| crystal | symmetry | case | theory | remark | result |
|---|---|---|---|---|---|
| a-InGaZnO4 model prepared by cooling at 270 K/ps | - | Ga atom (bonded to 4 O; 3.68 Å from the defect) at an O vacancy holding one H (charge +1; as H on metal; the missing O was bonded to 1 Ga and 3 Zn; nearest metals Ga at 1.8 Å, Zn at 2.1 Å, Zn at 2.3 Å, Zn at 2.8 Å and Zn at 2.9 Å) | r²SCAN | such values missed their lab check; a learned potential made the glass | ⁷¹Ga quadrupolar coupling constant C_Q -13.8 MHz; EFG asymmetry parameter η 0.86 |
| alpha-quartz silica | P3_221 | iridium-on-silicon substitution, total magnetic moment 1 μB for q = +2 and 0 μB for q = +1 | DD-r2SCAN | - | generalized coordinate change ΔQ, charge states +2/+1 3.97 amu^½ Å; peak atomic displacement for the +2/+1 charge-state pair 0.34 Å |